At the PET-OMat-S (machine-learned potential) level, BaCo₂Ga₅ intermetallic (space group Immm) shows a frequency of the lowest Γ-point optical mode (negative values denote imaginary frequencies) of -27.44 1/cm.